First-principles data

PBEsol run on CdPbTe2 (space group Pmn21) (remark: doubtful: it includes the strain energy of another functional's geometry) finished: E_f = -0.20 eV/atom
r²SCAN run on Sb2SnTe4, 2D sheet (remark: doubtful: it includes the strain energy of another functional's geometry) finished: E_f = -0.15 eV/atom
PBE run on B3CoW3 (space group Cmcm) finished: E_f = -0.45 eV/atom
optB88-vdW run on S4SnW (space group Cm) finished: E_f = -0.49 eV/atom